Simulation summary

buckled-dimer p(2×2) phase of the clean (100) face of silicon, reaction GeH4 → GeH3* + H*, 1.18 nm² cell, gas at 10 Pa by transition-state theory on HSE06-D3(BJ)//r2SCAN+rVV10 (remark: r2SCAN+rVV10 missed its lab check on sticking probabilities; a lower path may exist) → common logarithm of the net per-site reaction rate in s⁻¹ at 150 °C, competition from other reactions ignored 3.6, common logarithm of the net per-site reaction rate in s⁻¹ at 250 °C, competition from other reactions ignored 3.2, common logarithm of the net per-site reaction rate in s⁻¹ at 350 °C, competition from other reactions ignored 3.0, common logarithm of the net per-site reaction rate in s⁻¹ at 450 °C, competition from other reactions ignored 2.9
oxygen vacancy near the a-Al2O3/a-InGaZn4O7 interface, 6.7 Å into the amorphous InGaZn4O7 from interface 2, total charge +1, reaction: H in the O vacancy → the vacancy + H on a nearby anion by r2SCAN (remark: one path at one site in one model; not checked against measurements) → Ea (forward) 1.34 eV
gas-phase reaction SnMe3(hfac) → SnMe3 + hfac, hfac: hexafluoroacetylacetonato by a collision-limit estimate on ωB97M(2)//PBE0-D3(BJ) (remark: not checked against measurements) → maximum possible log10 k∞ at 200 °C, k∞ in s⁻¹ -19.9, maximum possible log10 k∞ at 300 °C, k∞ in s⁻¹ -12.9, maximum possible log10 k∞ at 400 °C, k∞ in s⁻¹ -8.0
bare, unpassivated amorphous InGaZnO4, C atom (bonded to 3 H and Al; one of 2 alike) of intact adsorbed AlMe2(OiPr), coverage 0.86 per nm² by r2SCAN on r2SCAN+rVV10 geometries (remark: one small patch, and a learned potential made the glass) → Bader charge on C in the ground state -0.69 e, Bader charge of C with the core hole (hole charge included) -1.34 e, number of electrons gained by the adsorbate on core-hole formation from Bader analysis, which overestimates the charge transfer 0.11
amorphous SiO2 surface model (OH coverage = 4.1 nm⁻²), band of the Si-O stretch of OH bonded to Si (mixed with the motion of the slab's own bonds; 3 modes per cell) at the reacting site before the step O-H* + SiH3(NiPr2) → O-SiH3* + HNiPr2, 1.5 nm² cell by PBEsol (remark: one small patch, and a learned potential made the glass) → mean bond length ⟨r⟩ of the stretching bonds 1.628 angstrom
beta-Si3N4 (space group P63/m), antimony dopant on a nitrogen site, in its lowest form at each charge by HSE06 (remark: not checked against measurements) → ΔE^f (q = -2, EF = Ev, hydrostatic, ΔV/V0 = -1.5%) 326 meV, ΔE^f (q = -2, EF = Ev, hydrostatic, ΔV/V0 = +1.5%) -351 meV, formation energy at -2% (001) biaxial strain relative to the unstrained crystal, charge state -2, Fermi level at the valence band maximum 236 meV, formation energy at +2% (001) biaxial strain relative to the unstrained crystal, charge state -2, Fermi level at the valence band maximum -453 meV, change in defect formation energy at -1% strain under uniaxial stress along [100] for charge state -2, most favorable orientation, Fermi level at the VBM -76 meV, change in defect formation energy at +1% strain under uniaxial stress along [100] for charge state -2, most favorable orientation, Fermi level at the VBM -163 meV
gas-phase reaction Mg(tBu)2 → MgH(tBu) + Me2C=CH2 by CCSD(T)//PBE0-D3(BJ) (remark: not checked against measurements) → ΔH_298K for the reaction 62.3 kJ mol⁻¹
amorphous In-Ga oxide (In:Ga = 1:1), O atom (bonded to 1 In and 2 Ga; to 1 In and 3 Ga without the defect; 2.20 Å from the defect) at an O vacancy holding two H (charge +2; as one H on metal and a hydroxyl; the missing O was bonded to 1 In and 2 Ga; nearest metals In at 2.0 Å, Ga at 2.2 Å, Ga at 2.2 Å, Ga at 3.2 Å and In at 3.3 Å) by r2SCAN (remark: not checked against measurements; a learned potential made the glass; the structure isn't a minimum in HSE06; without the cell's charged background, about 0.2 eV higher per unit of positive charge; with the core hole its sign may differ) → initial-state O 1s core-level binding energy shift relative to the O average in the defect-free film 0.40 eV, O 1s binding energy shift in the initial-state approximation, relative to the same atom without the defect 0.31 eV
Ge(001)-(2×1):H surface, band of the antisymmetric Ge-H stretch of GeH2 bonded to two Ge (2 modes per cell) at the reacting site before the step H* + H* → H2(g) (with both atoms from the first of two neighbouring top atoms that aren't dimerised (GeH-H and GeH-H); each site atom also has an outer H), 2.6 nm² cell by PBEsol → mean bond length ⟨r⟩ of the stretching bonds 1.544 angstrom
single F-for-O substitution in an amorphous oxide with cation composition In:Ga:Zn = 1:3:6, at an O site originally bonded to Ga at 1.83 Å, Zn at 2.04 Å, In at 2.13 Å, Fermi level at the conduction band minimum, against ½F2 and ½O2 by HSE06 (relaxed in HSE06) (remark: a learned potential made the glass; not checked against measurements; one site in one model) → charged-state formation energy (q = +1) -0.53 eV, charged-state formation energy (q = -1) 0.26 eV
one O atom on free-standing pristine graphene by RPBE-D3(0) on r2SCAN+rVV10 geometries (remark: barely checked against measurements) → BE at the most stable site (vs. gas-phase atom, positive if bound) 1.82 eV, energy relative to ½ O2 (at its deepest site) 1.06 eV
the Σ43 (761)[-111] symmetric tilt grain boundary in fcc Ir by PBEsol + Landauer transport (remark: the same calculation in r2SCAN missed its lab check) → resistance–area product (RA) 0.420 fΩ m², ⟨R⟩, average electron reflection probability 46.0 %, ballistic Landauer conductance per unit area 1.096 ×10¹⁵ S/m²
isolated K⁰–W⁰ atom pair, lowest electronic state found, classical scattering by the repulsive part of the potential, by centre-of-mass energy by scalar-relativistic LDA (remark: not checked against measurements) → σm at 100 eV 4.22 Å², σm at 300 eV 2.62 Å², σm at 1000 eV 1.43 Å², σm at 3000 eV 0.742 Å²
AlH(CH3)2F* → AlH(CH3)F* + CH3* on Al-terminated Al3Ti(110) by RPBE//rev-vdW-DF2 → intrinsic activation energy of the surface step, from the adsorbed reactant 0.58 eV
O2(ads) → 2 O(ads) on Cp-covered Ru(0001) (1.3 Cp nm⁻²), 1.59 nm² cell by harmonic transition-state theory on rev-vdW-DF2 (remark: this method missed its lab check on clean surfaces' barriers; any barrier to entering the layer is left out) → decadic logarithm of the reactive sticking coefficient at 300 °C in the absence of blocking by the layer 0.0
cubic GaAs, zinc interstitial, with the pure elements as reservoirs by HSE06 (remark: a lower state may be missing; not checked against measurements) → defect formation energy at mid-gap 2.23 eV, equilibrium charge state for a mid-gap Fermi level 2 e, E_form at the VBM (q = +2) 0.87 eV, E_form at the VBM (q = +1) 1.84 eV, E_form at the VBM (q = 0) 3.08 eV
ferroelectric LiNbO3, zinc dopant on a niobium site by DD-RSH-CAM (remark: a further charge may be stable) → lowest stable charge state -3 e
rock salt GaN with Y on 41.7% of the cation sites, stress-free, one quasi-random Ga28Y20N48 cell by r2SCAN+rVV10 → effective coordination number around Ga 4.2, mean Ga bond length 2.055 angstrom, effective coordination number around Y 5.5, mean Y bond length 2.360 angstrom, effective coordination number around N 4.2, mean N bond length 2.144 angstrom
gas-phase dissociation GaMe2I⁻ → GaMe2 + I⁻ by ωB97M-V//ωB97X-D3(BJ) (remark: not checked against measurements) → dissociation energy at 0 K 1.07 eV
S substituting for Al at the coincidence interface of NiAl(110) with Si-terminated 3C-SiC(111), one solute atom per 1.16 nm², matched at 10:14 surface cells, rotated by 10.9°, SiC strained by 1.4% and -0.6% by PBEsol (remark: the same calculation in r2SCAN missed its lab check; an idealized interface, with no sites tried inside the SiC; includes a transfer of charge that parted faces wouldn't have) → effect of solute on work of separation, per solute atom, Rice-Wang (positive = cohesion-enhancing, negative = embrittling), SiC-side fracture surface carrying the solute -0.92 eV
isolated Cu adatom on Mo(110) whose top layer contains Bi at a fraction of 1/4 by transition-state theory on RPBE with r2SCAN+rVV10's prefactor (remark: not checked against measurements; the added element's arrangement is assumed) → hop frequency per pathway in the easiest direction at 25 °C 410 s⁻¹, hop frequency per pathway in the easiest direction at 100 °C 49000 s⁻¹, hop frequency per pathway in the easiest direction at 250 °C 1.1e+07 s⁻¹, hop frequency per pathway in the easiest direction at 400 °C 2.3e+08 s⁻¹
ZrSiO4 (space group I41/amd), vacancy on the oxygen sublattice, charge 0, atom: Zr with 7 O at 2.11 to 2.28 Å, 2.3 Å from the defect by r2SCAN ΔSCF (remark: such values missed their lab check, which had only other elements) → Zr 3d binding energy shift with respect to the pristine bulk -0.51 eV, initial-state term of ΔEB(Zr 3d) (defective minus perfect crystal) -0.18 eV, final-state term of the Zr 3d CLS (referenced to the defect-free bulk) -0.33 eV
bare W(110), inhibitor layer of butylsilane (bound by SiH3(nBu) → SiC4H11* + ½ H2), 1.48 nm² cell by RPBE//r2SCAN+rVV10 (remark: r2SCAN+rVV10 missed its lab check on layers' densities and losses; a denser layer of further products may form) → saturation packing density, limited by available sites or by a loss of over 2.0 eV in energy gain relative to the first molecule 4.7 molecules per nm²
RuAl (space group Pm-3m), unsupported Ø 1.47 nm nanowire with [100] axial orientation, made, 38 atoms per repeat, as Al19Ru19 by RPBE on rescaled r2SCAN geometries (remark: this method missed its lab check on elements' work functions) → Φ 4.17 eV
interstitial H near the interface of amorphous Al2O3 on amorphous In3GaZn2O8, 0.5 Å into the amorphous Al2O3 from interface 2, bonded to 1 O at charge +1, bonded to 1 In + 1 Zn at charge -1 by HSE06 (remark: one site in one model; a metastable level; this method missed its lab check) → defect level (0/-1) above EV of a-In3GaZn2O8 1.13 eV, separation between the amorphous In3GaZn2O8 conduction-band edge and the 0/-1 trap level, EC − Et 1.13 eV, defect level (0/-1) above EV of a-Al2O3 1.62 eV, separation between the amorphous Al2O3 conduction-band edge and the 0/-1 trap level, EC − Et 3.82 eV
zirconium-doped wurtzite Al0.75Sc0.25N (6.25% of the cation sites) with 2.08% compensating cation vacancies, (0001) film at -3% biaxial strain, one quasi-random Al32Sc12Zr3N48 cell, single domain by r2SCAN (remark: the same calculation in r2SCAN+rVV10 missed its lab check) → piezoelectric charge constant d33,f of a clamped film, perpendicular to the film plane 6.46 pm/V
B-doped wurtzite AlN with B on 20.8% of cation sites, stress-free, one quasi-random Al38B10N48 cell by LDA (remark: not checked against measurements) → lattice parameter a 2.979 angstrom, c-axis lattice parameter 4.781 angstrom
In-Zn-O in the amorphous phase (In:Zn at. ratio 1:1), Zn atom (bonded to 4 O; 3.20 Å from the defect) at an O vacancy (charge +2; the missing O was bonded to 2 In and 2 Zn; nearest metals Zn at 2.1 Å, In at 2.3 Å, In at 2.5 Å, Zn at 3.0 Å and Zn at 3.1 Å) by r2SCAN (remark: such values missed their lab check; a learned potential made the glass; the sign means little, as η is near 1) → ⁶⁷Zn quadrupole coupling C_Q (eQV_zz/h) 21.7 MHz, quadrupole asymmetry parameter η 0.99
F-43m InP containing 6.1×10²⁰ cm⁻³ of S_P defects (3.12% of P sites), periodic array of neutral dopants, at the undoped r2SCAN+rVV10 lattice by r2SCAN (remark: not checked against measurements; rough, as the carriers share unlike valleys) → mean normal strain (εxx + εyy + εzz)/3 on freeing the cell 0.192 %, doping-induced linear strain coefficient β (ε = βN) 3.13 Å^3, theoretical strain-induced band-gap shift (dopant lattice strain only) -0.034 eV
wurtzite CoO(0001) with 5.7 bridging OH per nm² (a model of cobalt's native oxide), reaction Ru(tmm)(CO)3 → Ru(tmm)(CO)2* + CO (Ru(tmm)(CO)3 = tricarbonyl(trimethylenemethane)ruthenium) at a full inhibitor layer of acetylacetone (enol) (bound by Hacac + OH* → C5H7O2* + H2O; 2.8 per nm²), less one molecule per cell,, 1.40 nm² cell by HSE06-D3(BJ)//r2SCAN+rVV10 (remark: not checked against measurements) → reaction energy to the adsorbed products, relative to the separated reactants 1.10 eV, reaction energy to the fully separated products, referenced to the separated reactants 0.82 eV
CaPt5 (space group P6/mmm) by PBEsol + Boltzmann transport (remark: the same calculation in r2SCAN missed its lab check) → ρph along the a axis at 673 K 46.7 uOhm cm, phonon-limited electrical resistivity along c at 673 K 30.5 uOhm cm, directionally averaged electron-phonon resistivity at 673 K 39.7 uOhm cm
Ga-Zn-O in the amorphous phase (Ga:Zn at. ratio 1:2), O atom (neighbours Zn at 1.93 Å (which has 3 O), Zn at 2.04 Å (4 O), Zn at 2.07 Å (4 O), Zn at 2.11 Å (4 O); 2.14 Å from the defect) at an O vacancy (charge +1; the missing O was bonded to 4 Zn; nearest metals Zn at 1.8 Å, Zn at 2.2 Å, Zn at 2.2 Å, Zn at 2.5 Å and Zn at 3.3 Å) by LAK on r2SCAN geometries (remark: a learned potential made the glass; it may ionize in a larger cell; this form is never the stable one in HSE06) → s-channel spin population in the atom's projector augmented-wave sphere 0.010 electrons, p component of the local spin magnetization in the PAW sphere 0.052 electrons